Calculated properties

We ran ωB97M-V//ωB97X-D3(BJ) on gaseous Se(SiMe3)F (name: fluoro(trimethylsilyl)selenium) and found that its Se 4p contribution to the orbital from which the electron is removed in vertical ionisation is 84 %, its F 2p contribution to the orbital from which the electron is removed in vertical ionisation is 8 %, its C 2p contribution to the orbital from which the electron is removed in vertical ionisation is 5 % and its rms radius of the orbital vacated by ionization without geometry relaxation is 1.6 Å.

When gaseous SeMe2 (name: dimethylselenium) is calculated with ωB97M-V//ωB97X-D3(BJ), the Se 4p contribution to the orbital from which the electron is removed in vertical ionisation is 92 %, the H 1s contribution to the orbital from which the electron is removed in vertical ionisation is 7 % and the rms radius of the orbital vacated by ionization without geometry relaxation is 1.5 Å.

We ran ωB97M-V//ωB97X-D3(BJ) on gaseous SeF (name: selenium monofluoride) and found that its Se 4p contribution to the orbital from which the electron is removed in vertical ionisation is 91 %, its F 2p contribution to the orbital from which the electron is removed in vertical ionisation is 9 % and its rms radius of the orbital vacated by ionization without geometry relaxation is 1.4 Å.